Calculated properties

## orthorhombic YPd2Au3 (#44)
r2SCAN meta-GGA results
colour CIELAB (L*): 81
colour CIELAB (a*): 2
colour CIELAB (b*): 2
colour CIELAB (C*): 2

## tetragonal Ti5RuIr4 (#123)
r2SCAN meta-GGA results
colour CIELAB (L*): 75
colour CIELAB (a*): -2
colour CIELAB (b*): -5
colour CIELAB (C*): 5